Computed values

According to PET-MAD-S 1.6 (machine-learned potential), monoclinic ordered ZnGa₀.₅Al₀.₅ (C2/m) has a heat of formation of 0.06 eV atom⁻¹.